Calculated properties

## Au2Pd3Hf in Cmmm, No. 65
DFT-r2SCAN results
C11: 235 GPa
C12: 138 GPa
C13: 149 GPa
C22: 239 GPa
C23: 142 GPa
C33: 243 GPa

## orthorhombic SnF2
DFT-r2SCAN results
C44: 8.6 GPa
C55: 2.2 GPa
C66: 13.3 GPa

## Mn5OF11 in P1
r2SCAN+U results
C11: 50.8 GPa
C12: 25.7 GPa
C13: 12.1 GPa
C22: 78.2 GPa
C23: 27.3 GPa
C33: 45.9 GPa

## BiPt6Mg in P4/mmm, No. 123
DFT-r2SCAN results
C11: 266 GPa
C12: 167 GPa
C13: 161 GPa
C33: 253 GPa
C44: 62.2 GPa
C66: 80.4 GPa

## GaIn2F8 in C2/m, No. 12
DFT-r2SCAN results
C46: 8.1 GPa

## Co2ScSb in Fm-3m, No. 225
DFT-r2SCAN results
C11: 229 GPa
C12: 106 GPa
C44: 95.9 GPa

## ZnBa2Sb2 in Ibam, No. 72
r2SCAN+rVV10 results
C44: 12.1 GPa
C55: 18.5 GPa
C66: 15.8 GPa

## ZnRhMn in Cm, No. 8
DFT-r2SCAN results
C44: 110 GPa
C55: 62.7 GPa
C66: 102 GPa
C15: 19.1 GPa
C25: 0.4 GPa
C35: -10.9 GPa

## Ti2RuS4 in C2/m
DFT-r2SCAN results
C11: 197 GPa
C12: 90.6 GPa
C13: 63.8 GPa
C22: 198 GPa
C23: 82.1 GPa
C33: 209 GPa

## HfAg2F8 in P-3m1, No. 164
DFT-r2SCAN results
remark: elastically unstable
C11: 70.5 GPa
C12: 112 GPa
C13: 36.9 GPa
C33: 196 GPa
C44: 12.1 GPa
C14: -0.4 GPa

## CaICl in C2/m, No. 12
r2SCAN+rVV10 results
C11: 16.2 GPa
C12: 10.8 GPa
C13: 10.3 GPa
C22: 42.0 GPa
C23: 9.6 GPa
C33: 29.1 GPa

## HfBa2S4 in P21/m, No. 11
r2SCAN+rVV10 results
C44: 13.5 GPa
C55: 23.0 GPa
C66: 4.9 GPa
C15: -13.7 GPa
C25: -2.0 GPa
C35: 5.3 GPa